| Compound | Case | Method | Remark | Harmonic normal-mode frequency [cm^-1] |
|---|---|---|---|---|
| pristine Ru(0001) slab | band of the Si-Cl stretch of Cl bonded to Si (mixed with the Ru-Si stretch of Si bonded to three Cl and Ru; one mode per cell) at the reacting site after the step SiCl4 → SiCl3* + Cl*, 1.0 nm² surface cell | DFT (PBEsol) | such values missed their lab check in r2SCAN+rVV10; the product may have lower forms | 546 |